Simulation summary

Ba3CaS4 [P4/mmm] | HSEsol | theoretical band gap 2.93 eV
BaCuZnGe2 [I-4m2] | BEEF-vdW | theoretical band gap 0.00 eV